formula & symmetry & system & theory & remark & anisotropic component (A∥ − A$_{iso}$)/2 of the ⁹¹Zr hyperfine tensor [MHz] \\
\hline
HfZrO4 & Pc & Rh on Hf's site, polar orthorhombic phase, Hf and Zr in alternate (001) planes, charge 0, spin 1/2, about C1 symmetry, nucleus: Zr with 7 O at 2.06 to 2.29 Å, 3.62 Å from the atom with the most spin & HSE06 hybrid DFT & hardly checked against measurements for such a metal; the isotropic part lacks core polarization & -2.40 \\
baddeleyite (ZrO$_2$) & - & $\mathrm{Ir_{Zr}}$ defect, charge -2, spin 1/2, about C1 symmetry, nucleus: Zr with 7 O at 2.05 to 2.22 Å, 3.58 Å from the atom with the most spin & r2SCAN on HSE06 geometries & hardly checked against measurements for such a metal; this charge is never the stable one; the isotropic part lacks core polarization; in a test radical the isotropic part was over 25% off the all-electron value & -0.91 \\
m-HfO$_2$ & - & $\mathrm{Mg_{Hf}}$–$\mathrm{Zr_{Hf}}$ complex, charge -1, spin 1/2, about C1 symmetry, nucleus: Zr with 7 O at 1.97 to 2.32 Å, part of the defect, 4.33 Å from the atom with the most spin & DD-PBE0 on HSE06 geometries & this charge is never the stable one; the isotropic part lacks core polarization & -0.17 \\
c-In$_2$O$_3$ & - & $\mathrm{Zr_{In}}$–$\mathrm{O_{i}}$ complex, charge 0, spin 1/2, on the In site with 6 O at a mean 2.19 Å, about C1 symmetry, nucleus: Zr with 7 O at 2.01 to 2.23 Å, part of the defect, 2.01 Å from the atom with the most spin & HSE06 hybrid DFT & this charge is never the stable one; the isotropic part lacks core polarization & 0.56 \\